DFT results

As16 Be8 Pd1 Si4 Sn3 (space group I-4); r2SCAN; V/N 20.2 Å^3/atom
Bi1 Te2 Y3 (space group P-3m1); r2SCAN+rVV10; V/N 29.6 Å^3/atom